DFT results

Li2MnCl4 (lithium manganese chloride) (space group I-42m)
functional: WC
net magnetization: 0.71 μB/atom

Rh-Co compound RhCo5 (space group P-62m)
functional: WC
net magnetization: 1.50 μB/atom

Mn-Fe-Co-Pt compound MnFe2Co4Pt2 (space group P3m1), biaxial ε∥ = -1%, (0001) plane
functional: HISS
remark: doubtful: the cells may be in different spin or electronic states, so their differences needn't come from the stated change
net magnetization: 2.03 μB/atom

Ti3Cu2In3 (space group P-62m), +0.8% biaxial strain in the (0001) plane
functional: rVV10
net magnetization: 0.04 μB/atom

Mn-Co-Pt compound MnCo2Pt9 (space group P4/mmm)
functional: DFT (r2SCAN)
net magnetization: 0.89 μB/atom

Mn-Fe-Al compound Mn4FeAl5 (space group P4/mmm)
functional: MN15-L
remark: doubtful
net magnetization: 0.22 μB/atom

MnO2 (manganese oxide) (space group Pnnm)
functional: DFT (r2SCAN)
net magnetization: 0.00 μB/atom

Fe-Co-Ni compound Fe2Co5Ni (space group I4/mmm), -3% strain along the [001] axis, no transverse cell relaxation
functional: DFT (r2SCAN)
net magnetization: 1.89 μB/atom

Gd2B3C2 (space group Cmmm), uniaxially strained by +0.75% along [001]
functional: DFT (r2SCAN)
net magnetization: 2.06 μB/atom

CsCl-type UAs
functional: PBEsol+SOC
net magnetization: 1.17 μB/atom

TaV2MoO6 (tantalum vanadium molybdenum oxide) (space group R3)
functional: hybrid DFT (HSE06)
remark: doubtful: the cells may differ in a second way, such as a distortion that only some of them made, so their differences needn't come from the stated change
net magnetization: 0.30 μB/atom

BaMn2F6 (barium manganese fluoride) (space group P-31m), parallel magnetic moments
functional: DFT (r2SCAN)
net magnetization: 1.11 μB/atom

CrAl (space group Fd-3m)
functional: rMS-RPBEl
net magnetization: 0.00 μB/atom

D019 MoCo3 (space group P63/mmc), +1% biaxial strain in the (0001) plane, other dimensions held
functional: DFT-PBEsol
net magnetization: 0.20 μB/atom

V-Ir-Co-Ni compound VIrCoNi (space group Pmmm)
functional: DFT (r2SCAN)
remark: doubtful
net magnetization: 0.21 μB/atom

Cr-Pd compound CrPd3 (space group I4/mmm), at p = 5 GPa
functional: DFT (r2SCAN)
net magnetization: 0.84 μB/atom

Cr-Mn-Ir compound CrMn2Ir (space group Fm-3m)
functional: WC
remark: doubtful
net magnetization: 1.23 μB/atom

Co-Cu compound Co4Cu3 (space group I4/mmm), lattice fixed to that of Co4Pd3
functional: DFT-PBEsol
net magnetization: 0.93 μB/atom

YbMnSb2 (ytterbium manganese antimonide) (space group P4/nmm), up-up-down-down spin configuration
functional: DFT (r2SCAN)
remark: 4f moments left out
net magnetization: 0.00 μB/atom

Mn-Fe-Ni compound MnFe2Ni8 (space group C2/m), uniaxially strained by +1.2% along [100]
functional: DFT-PBEsol
net magnetization: 1.21 μB/atom

Co-In-Ru compound CoInRu4 (space group Pm)
functional: DFT-PBEsol
net magnetization: 0.08 μB/atom

Ba-Mn-Al compound BaMn2Al2 (space group I4/mmm)
functional: optB86b-vdW
net magnetization: 0.00 μB/atom

Ni-Cu compound Ni2Cu (space group P-3m1)
functional: LDA (VWN)
net magnetization: 0.28 μB/atom

Ni-Al-Ag-Cu compound Ni12AlAgCu2 (space group P-1), biaxial ε∥ = +3%, (010) plane
functional: hybrid DFT (HSE06)
net magnetization: 0.62 μB/atom